Formula & Space group & System & Functional & Result \\
\hline
VNb₄ZrN₆ & R3, #146 & - & r2SCAN+SOC & ΔEf -1.37 eV/atom \\
wurtzite InAs & P63mc & -1.6% uniaxial strain along [0001] & PET-MAD-S 1.6+D3(BJ) (machine-learned potential) & lowest q = 0 optical phonon frequency ν_opt (minus sign if imaginary) 44.02 cm^-1 \\